With DFT (LDA), we obtain for Al4BSbAs4 (#44) (remark: doubtful: it includes the strain energy of another functional's geometry) a heat of formation of -0.2 eV per atom. Calculations on the (110) face of cubic GaAs (8.2 Å thick) with DFT-PBE yield an E_vac − E_VBM of 5.0 eV. As measured, the (110) surface of GaAs (F-43m) has an ionisation energy of 5.5 eV (zinc blende, single crystal, (110) face, cleaved in UHV). Calculations on the neutral point defect Se_S in InGa3Se3S (#156) (cell size N_atoms = 32) with DFT-r2SCAN yield a calculated gap between the highest occupied and lowest unoccupied levels of 1.137 eV. Calculations on Ga2AlPAs2 (I-4m2) with HSE06@PBE yield a calculated lowest direct bandgap of 2.143 eV. Calculations on the (11-20) face of In3As2Sb (#156) (8.8 Å thick) with HSE03 yield an E_vac − E_VBM of 5.1 eV. With DFT-PBEsol, we obtain for the (100) face of Li2Sn5 (#127) (10.2 Å thick) a calculated band gap of 0.0 eV. Calculations on Na7LiB4O10 (#1) with DFT-PBE yield a volume of 12 Å^3/atom. Calculations on the (11-20) face of Pb2SSe (#166) (6.4 Å thick) with DFT (LDA) yield a work function Φ of 4.6 eV. Calculations on the (010) face of Ga2AlAs3 (#44) (6.0 Å thick) with DFT (LDA) yield an E_vac − E_VBM of 5.5 eV. Calculations on WMoO6 (Pmn21) with DFT-r2SCAN yield an electron effective mass of 0.82 m₀. With MACE-MPA-0 (machine-learned potential), we obtain for a sheet of AlGa7Te2Se2S4 a heat of formation of -0.6 eV per atom. With DFT (LDA), we obtain for chalcopyrite CuInSe2 a calculated band gap of 0.0 eV. Experimentally, it has a band gap of 1.0 eV (chalcopyrite, direct).